Simulation summary

Mo3Al2Si4 in C2 by r2SCAN => density 6.04 g/cm³, energy relative to competing phases 2 meV/atom, cohesive energy (E_coh) 5.19 eV per atom, electronic DOS g(EF) 0.49 per eV per atom
SrGe2O5 in Cmce by r2SCAN => density 5.68 g/cm³, energy relative to competing phases 19 meV/atom, cohesive energy (E_coh) 5.21 eV per atom
Zr5Sn3 in P6_3/mcm by r2SCAN => density 7.40 g/cm³, energy relative to competing phases -29 meV/atom, cohesive energy (E_coh) 5.41 eV per atom, electronic DOS g(EF) 0.49 per eV per atom
MnPt3 in I4/mmm by r2SCAN => density 17.69 g/cm³, energy relative to competing phases 78 meV/atom, cohesive energy (E_coh) 5.50 eV per atom, electronic DOS g(EF) 1.07 per eV per atom
Y3Ni2Cu9 in Immm by r2SCAN => density 7.48 g/cm³, energy relative to competing phases 44 meV/atom, cohesive energy (E_coh) 4.24 eV per atom, electronic DOS g(EF) 0.46 per eV per atom
V6PdGa in Pm-3 by r2SCAN => density 7.26 g/cm³, energy relative to competing phases 21 meV/atom, cohesive energy (E_coh) 4.57 eV per atom, electronic DOS g(EF) 1.02 per eV per atom
KSr3Nb4O12 in Im-3m by r2SCAN => density 5.50 g/cm³, energy relative to competing phases -5 meV/atom, cohesive energy (E_coh) 6.35 eV per atom, electronic DOS g(EF) 0.21 per eV per atom
YIr2O6 in P-31m by r2SCAN => density 8.43 g/cm³, energy relative to competing phases 70 meV/atom, cohesive energy (E_coh) 5.59 eV per atom